compound	symmetry	case	theory	remark	result
TiNb₃Li₄	R3̄m	Mn_{Li} center (site 1 of 2), under -1% of biaxial strain in the (111) plane, 1 in 16	DFT-r2SCAN	-	average DOS within approximately ±0.4 eV of the Fermi level 0.566 states/eV per atom
AuAgIn	F4̄3m	neutral Ag_{Au} center, 24-atom cell	DFT-PBEsol	doubtful	average DOS within approximately ±0.4 eV of the Fermi level 0.364 states/eV per atom
ordered W₀.₅Mo₀.₅C	Pmm2	neutral V_{C} center (next to 4 Mo and 2 W), 32-atom cell	WC	doubtful	average DOS within approximately ±0.4 eV of the Fermi level 0.264 states/eV per atom
HfTaN₂	P6̄m2	-	DFT (LDA)	-	average DOS within approximately ±0.4 eV of the Fermi level 0.326 states/eV per atom
TiBiRu₂O₆	R3	-	revPBE	doubtful	average DOS within approximately ±0.4 eV of the Fermi level 0.426 states/eV per atom; spin polarization near E_F -33.69 %
RhPtO₄	P3m1	-	DFT-r2SCAN	doubtful	average DOS within approximately ±0.4 eV of the Fermi level 0.443 states/eV per atom
TaSi₅C₆	P3m1	Ga_{Si} center (site 4 of 5), 1 in 20	DFT-PBEsol	-	average DOS within approximately ±0.4 eV of the Fermi level 0.183 states/eV per atom
Si₂CGe	R3m	neutral Liᵢ center, 32-atom cell	DFT-PBEsol	-	average DOS within approximately ±0.4 eV of the Fermi level 0.236 states/eV per atom
ordered Hf₀.₂₅Zr₀.₂₅Ti₀.₅Si₂	Cm	-	DFT-r2SCAN	-	average DOS within approximately ±0.4 eV of the Fermi level 0.256 states/eV per atom
YbSi	Cmcm	neutral Yb vacancy, 32-atom cell	DFT-PBEsol	-	average DOS within approximately ±0.4 eV of the Fermi level 0.372 states/eV per atom
HfTaSe₄	-	Bi_{Se} center (next to 2 Hf and 1 Ta) in a sheet, 4.17% Bi	DFT-PBE	-	average DOS within approximately ±0.4 eV of the Fermi level 0.353 states/eV per atom
Mn2IrCoGe2	P-6m2	-	DFT-r2SCAN	-	average DOS within approximately ±0.4 eV of the Fermi level 0.483 states/eV per atom; spin polarization near E_F -15.50 %; max. atomic spin moment m_s 3.516 Bohr magnetons